DFT results

Formula & Space group & Case & Functional & E_hull after complete Mg extraction [meV per atom] \\
\hline
Mg4Mn5(AsO4)6 & C2 & element: Mg & r2SCAN+U & 109 \\